| Crystal | System | Functional | Remark | Quadrupole coupling C_Q of ¹⁷O [MHz] | Field-gradient asymmetry η |
|---|---|---|---|---|---|
| amorphous form of InGaZnO4 | O atom (of a hydroxyl; neighbours Ga at 1.98 Å (which has 5 O), In at 2.20 Å (6 O), Zn at 2.30 Å (5 O); H at 0.969 Å; 0.97 Å from the defect) at interstitial H (charge +1; as a hydroxyl; nearest metals Zn at 2.5 Å, Ga at 2.5 Å, In at 2.6 Å, Zn at 2.6 Å and In at 2.9 Å) | LAK on r²SCAN geometries | such values missed their lab check; a learned potential made the glass; includes a lasting rearrangement of the glass | -6.44 | 0.53 |